formula & case & functional & remark & result \\
\hline
a-In–Ga–Zn–O with cation ratio In:Ga:Zn = 1:1:2 & O atom (bonded to 1 In and 3 Zn; 2.71 Å from the defect) at an O vacancy holding one H (charge -1; as H on metal; the missing O was bonded to 1 In, 1 Ga and 2 Zn; nearest metals Zn at 2.0 Å, Ga at 2.0 Å, In at 2.1 Å, Zn at 2.3 Å and Zn at 3.4 Å) & LAK on r2SCAN geometries & such values missed their lab check; a learned potential made the glass; it may ionize in a larger cell; metals trap two of the electrons, and in HSE06 such forms are almost never as stable as charge +1 & quadrupole coupling C_Q of ¹⁷O 4.98 MHz \\
a-In–Ga–Zn–O with cation ratio In:Ga:Zn = 2:2:1 & O atom (bonded to 2 In, 1 Ga and 1 Zn; 3.13 Å from the defect) at interstitial H (charge -1; as H on metal; nearest metals Zn at 1.6 Å, In at 1.9 Å, In at 3.0 Å, Zn at 3.3 Å and Zn at 3.3 Å) & HSE06 on r2SCAN geometries & such values missed their lab check; a learned potential made the glass; usually not the lowest form at this charge; includes a lasting rearrangement of the glass & quadrupole coupling C_Q of ¹⁷O -2.35 MHz \\
amorphous InGaZnO4 (cooled at 3 K/ps) & O atom (bonded to 2 In and 1 Zn; 2.66 Å from the defect) at interstitial H (charge -1; as H on metal; nearest metals Zn at 1.6 Å, Zn at 1.7 Å, Ga at 2.7 Å, In at 2.9 Å and In at 3.3 Å) & LAK on r2SCAN geometries & such values missed their lab check; a learned potential made the glass; usually not the lowest form at this charge & quadrupole coupling C_Q of ¹⁷O 4.39 MHz \\
a-In–Ga–Zn–O with cation ratio In:Ga:Zn = 2:1:1 & O atom (bonded to 2 In and 1 Ga; 3.49 Å from the defect) at interstitial H (charge -1; as H on metal; nearest metals In at 1.7 Å, Zn at 2.3 Å, Ga at 3.0 Å, In at 3.4 Å and In at 3.4 Å) & r²SCAN & such values missed their lab check; a learned potential made the glass; usually not the lowest form at this charge & quadrupole coupling C_Q of ¹⁷O 4.86 MHz; field-gradient asymmetry η 0.77 \\
amorphous In-Ga mixed oxide with a molar In-to-Ga ratio of 3:1 & O atom (bonded to 4 In; to 3 In without the defect; 3.21 Å from the defect) at an O vacancy holding one H (charge +1; as H on metal; the missing O was bonded to 3 In and 1 Ga; nearest metals In at 2.1 Å, In at 2.4 Å, In at 2.5 Å, Ga at 3.2 Å and Ga at 3.4 Å) & HSE06 on r2SCAN geometries & such values missed their lab check; a learned potential made the glass; includes a lasting rearrangement of the glass & quadrupole coupling C_Q of ¹⁷O -3.08 MHz \\
amorphous In-Zn mixed oxide with a molar In-to-Zn ratio of 1:1 & O atom (bonded to 2 In and 2 Zn; 2.84 Å from the defect) at interstitial H (charge -1; as H on metal; nearest metals Zn at 1.7 Å, In at 1.9 Å, Zn at 2.5 Å, Zn at 3.2 Å and In at 3.3 Å) & LAK on r2SCAN geometries & such values missed their lab check; a learned potential made the glass; usually not the lowest form at this charge & quadrupole coupling C_Q of ¹⁷O -1.01 MHz \\
amorphous Ga-Zn mixed oxide with a molar Ga-to-Zn ratio of 1:2 & O atom (bonded to 2 Ga and 1 Zn at 1.89 to 1.92 Å), no defects, quench #1 & r2SCAN with semicore states & such values missed their lab check; a learned potential made the glass & quadrupole coupling C_Q of ¹⁷O -3.31 MHz \\
a-In–Ga–Zn–O with cation ratio In:Ga:Zn = 1:3:2 & O atom (bonded to 1 Ga and 2 Zn; 3.14 Å from the defect) at an O vacancy (charge +2; the missing O was bonded to 1 In, 1 Ga and 1 Zn; nearest metals Zn at 2.4 Å, In at 2.5 Å, Ga at 2.8 Å, Zn at 3.1 Å and Zn at 3.3 Å) & HSE06 on r2SCAN geometries & such values missed their lab check; a learned potential made the glass; the sign means little, as η is near 1 & quadrupole coupling C_Q of ¹⁷O -4.46 MHz \\
amorphous In-Ga mixed oxide with a molar In-to-Ga ratio of 1:5 & O atom (bonded to 1 In and 2 Ga at 1.86 to 2.16 Å), no defects, quench #2 & HSE06 on r2SCAN geometries & such values missed their lab check; a learned potential made the glass & quadrupole coupling C_Q of ¹⁷O 5.89 MHz \\
a-In–Ga–Zn–O with cation ratio In:Ga:Zn = 5:1:3 & O atom (bonded to 3 In; 2.72 Å from the defect) at interstitial H (charge -1; as a hydroxyl; nearest metals Zn at 2.6 Å, In at 2.6 Å, Zn at 3.0 Å, In at 3.0 Å and In at 3.2 Å) & r²SCAN & such values missed their lab check; a learned potential made the glass; it may ionize in a larger cell; metals trap two of the electrons, and in HSE06 such forms are almost never as stable as charge +1; includes a lasting rearrangement of the glass & quadrupole coupling C_Q of ¹⁷O 4.68 MHz; field-gradient asymmetry η 0.29 \\
amorphous In-Ga-Zn oxide (In:Ga:Zn = 3:1:1) & O atom (bonded to 3 In and 1 Zn; 2.86 Å from the defect) at an O vacancy (charge +2; the missing O was bonded to 3 In and 1 Ga; nearest metals Ga at 2.1 Å, In at 2.5 Å, In at 2.5 Å, In at 2.7 Å and In at 3.3 Å) & r²SCAN & such values missed their lab check; a learned potential made the glass & quadrupole coupling C_Q of ¹⁷O 2.05 MHz; field-gradient asymmetry η 0.71 \\
amorphous Ga-Zn oxide (Ga:Zn = 1:5) & O atom (bonded to 2 Ga and 1 Zn; 3.36 Å from the defect) at an O vacancy (charge 0; the missing O was bonded to 1 Ga and 3 Zn; nearest metals Zn at 1.3 Å, Zn at 1.6 Å, Zn at 1.8 Å, Ga at 2.3 Å and Zn at 3.3 Å) & LAK on r2SCAN geometries & such values missed their lab check; a learned potential made the glass & quadrupole coupling C_Q of ¹⁷O 3.84 MHz \\
amorphous Ga-Zn mixed oxide with a molar Ga-to-Zn ratio of 1:1 & O atom (bonded to 2 Ga and 1 Zn at 1.86 to 1.93 Å), no defects, quench #2 & r²SCAN & such values missed their lab check; a learned potential made the glass & quadrupole coupling C_Q of ¹⁷O 4.81 MHz; field-gradient asymmetry η 0.45 \\
amorphous In-Ga-Zn oxide (In:Ga:Zn = 3:1:2) & O atom (bonded to 1 In, 1 Ga and 1 Zn; 3.05 Å from the defect) at an O vacancy (charge 0; the missing O was bonded to 1 In and 3 Zn; nearest metals In at 1.7 Å, Zn at 2.0 Å, Zn at 2.3 Å, Zn at 2.5 Å and Zn at 3.4 Å) & LAK on r2SCAN geometries & such values missed their lab check; a learned potential made the glass; it may ionize in a larger cell & quadrupole coupling C_Q of ¹⁷O 4.83 MHz \\
amorphous In-Ga-Zn oxide (In:Ga:Zn = 2:1:2) & O atom (bonded to 2 In and 1 Zn at 1.88 to 2.15 Å), defect-free, quenched sample 1 & LAK on r2SCAN geometries & such values missed their lab check; a learned potential made the glass & quadrupole coupling C_Q of ¹⁷O 5.18 MHz \\
amorphous In-Ga mixed oxide with a molar In-to-Ga ratio of 1:1 & O atom (bonded to 2 In and 1 Ga at 1.83 to 2.13 Å), no defects, quench #2 & r2SCAN with semicore states & such values missed their lab check; a learned potential made the glass & quadrupole coupling C_Q of ¹⁷O 5.55 MHz \\
a-In–Ga–Zn–O with cation ratio In:Ga:Zn = 1:2:1 & O atom (bonded to 1 In and 2 Ga at 1.80 to 2.09 Å), no defects, quench #4 & HSE06 on r2SCAN geometries & such values missed their lab check; a learned potential made the glass & quadrupole coupling C_Q of ¹⁷O 6.85 MHz \\
amorphous Ga$_2$O$_3$ & O atom (neighbours Ga at 1.83 Å (which has 4 O), Ga at 1.92 Å (5 O), Ga at 1.99 Å (3 O); 3.23 Å from the defect) at an O vacancy (charge 0; the missing O was bonded to 3 Ga; nearest metals Ga at 1.6 Å, Ga at 1.6 Å, Ga at 3.0 Å, Ga at 3.1 Å and Ga at 3.8 Å) & r²SCAN & such values missed their lab check; a learned potential made the glass & quadrupole coupling C_Q of ¹⁷O 6.45 MHz; field-gradient asymmetry η 0.09 \\
a-In–Ga–Zn–O with cation ratio In:Ga:Zn = 4:2:3 & O atom (bonded to 2 In, 1 Ga and 1 Zn; 3.88 Å from the defect) at an O vacancy holding one H (charge -1; as H on metal; the missing O was bonded to 3 In; nearest metals In at 1.4 Å, In at 2.1 Å, In at 2.3 Å, Zn at 2.9 Å and Zn at 3.3 Å) & LAK on r2SCAN geometries & such values missed their lab check; a learned potential made the glass; it may ionize in a larger cell; metals trap two of the electrons, and in HSE06 such forms are almost never as stable as charge +1 & quadrupole coupling C_Q of ¹⁷O -3.02 MHz \\
a-In–Ga–Zn–O with cation ratio In:Ga:Zn = 4:1:1 & O atom (bonded to 2 In and 1 Ga; 2.77 Å from the defect) at an O vacancy holding one H (charge +1; as H on metal; the missing O was bonded to 3 In and 1 Ga; nearest metals In at 2.2 Å, In at 2.3 Å, Zn at 2.8 Å, In at 2.8 Å and Ga at 3.3 Å) & HSE06 on r2SCAN geometries & such values missed their lab check; a learned potential made the glass & quadrupole coupling C_Q of ¹⁷O 5.22 MHz \\
a-In–Ga–Zn–O with cation ratio In:Ga:Zn = 2:3:1 & O atom (bonded to 2 In and 1 Ga; 3.05 Å from the defect) at an O vacancy holding two H (charge +2; as one H on metal and a hydroxyl; the missing O was bonded to 2 In, 1 Ga and 1 Zn; nearest metals Ga at 1.8 Å, In at 2.2 Å, Zn at 2.5 Å, In at 2.5 Å and In at 3.6 Å) & LAK on r2SCAN geometries & such values missed their lab check; a learned potential made the glass & quadrupole coupling C_Q of ¹⁷O 5.83 MHz \\
amorphous In-Zn oxide (In:Zn = 2:1) & O atom (neighbours In at 2.08 Å (which has 6 O), In at 2.10 Å (5 O), In at 2.14 Å (5 O); 2.88 Å from the defect) at an O vacancy (charge 0; the missing O was bonded to 3 In; nearest metals In at 1.6 Å, In at 2.0 Å, In at 2.3 Å, In at 3.6 Å and In at 3.6 Å) & HSE06 on r2SCAN geometries & such values missed their lab check; a learned potential made the glass; it may ionize in a larger cell & quadrupole coupling C_Q of ¹⁷O 5.98 MHz; field-gradient asymmetry η 0.37 \\
a-In–Ga–Zn–O with cation ratio In:Ga:Zn = 1:3:6 & O atom (bonded to 1 In, 1 Ga and 1 Zn; 2.44 Å from the defect) at an O vacancy holding two H (charge +2; as one H on metal and a hydroxyl; the missing O was bonded to 1 In, 1 Ga and 1 Zn; nearest metals Ga at 2.1 Å, Zn at 2.5 Å, In at 2.7 Å, Zn at 3.3 Å and Ga at 3.5 Å) & LAK on r2SCAN geometries & such values missed their lab check; a learned potential made the glass & quadrupole coupling C_Q of ¹⁷O 4.10 MHz \\
amorphous In$_2$O$_3$ & O atom (bonded to 4 In; 3.30 Å from the defect) at interstitial H (charge -1; as H on metal; nearest metals In at 1.9 Å, In at 1.9 Å, In at 2.6 Å, In at 2.6 Å and In at 3.8 Å) & r²SCAN & such values missed their lab check; a learned potential made the glass; usually not the lowest form at this charge & quadrupole coupling C_Q of ¹⁷O 1.19 MHz; field-gradient asymmetry η 0.86 \\